Computed values

| crystal | method | remark | result |
|---|---|---|---|
| Fm-3m Rh(100) on F-43m CdS(100) | r2SCAN+rVV10 | this method failed a lab check: work of separation | ideal work of separation (W_sep) 2.85 J/m2 |
| KAgO(101)/MgPdF₆(01-12) | r2SCAN+rVV10 | - | ideal work of separation (W_sep) 0.94 J/m2; shortest film–substrate distance 2.31 angstrom; interface dipole potential -4.62 eV |